Calculated properties

compound, system, theory, remark, result
NH-terminated TiN(111) with NH at every N site of the next layer, "reaction N-H* + AlMe2(OiPr) → N-AlMe(OiPr)* + CH4 (first ligand exchange), 0.93 nm² supercell", r²SCAN+rVV10, -, TS distance between the H and C atoms that become bonded 1.51 Å; TS distance between the Al and N atoms that become bonded 1.90 Å; d(N–H) at the TS (bond cleaved) 1.31 Å; d(Al–C) at the TS (bond cleaved) 2.15 Å; lower bound on the imaginary frequency of the transition state 1369 cm^-1
amorphous HfO₂ with a surface OH density of 6.7 nm⁻², "reaction O-H* + AlMe2Cl → O-AlMeCl* + CH4 (first ligand exchange), cell area 1.19 nm²", r²SCAN+rVV10, one patch of a glass that a learned potential made; other bonds change too, saddle-point distance R(H···C) of the bond formed in the reaction 1.32 Å; saddle-point distance R(Al···O) of the bond formed in the reaction 1.77 Å; TS bond length of the scissile O-H bond 1.32 Å; TS bond length of the scissile Al-C bond 2.12 Å; lower bound on the imaginary frequency of the transition state 912 cm^-1